DFT results

W_4 cluster on α-cristobalite SiO₂(101) (2.4 OSiMe3/nm², 2.4 OH/nm²), most stable flat-lying geometry; r2SCAN+rVV10 (remark: may include a change of the surface itself; an atom lies within the surface; the flat form isn't level); shortest W-W distance in the cluster: 2.25 Å; d_min(H_surf): 2.09 Å; Bader net charge on the supported cluster (positive = electron-deficient): 0.27 e; m_s of the cluster (Hirshfeld, net): 0.0 μ_B; metal–support adhesion energy of the whole cluster, with the free cluster held in its adsorbed shape (positive if bound): 1.87 eV